At the rev-vdW-DF2 level, BaSr₃I₄Br₄ (Pm, monoclinic) (remark: doubtful: it includes the strain energy of another functional's geometry) shows an enthalpy of mixing ΔH_mix from the Pnma end members BaIBr and SrIBr of 3.537 meV atom⁻¹.